A (11-20) film of NiAuSnSb (about 10 Å thick (on the ordered crystal's own axes), with Pb for the outermost Sn) was studied in SG4, where its vacuum work function equals 4.20 eV.

Within r²SCAN, a Zn substitutional on Al in a sheet of aluminium trichloride (1 in every 8 substituted) is found to have a vacuum work function of 8.08 eV.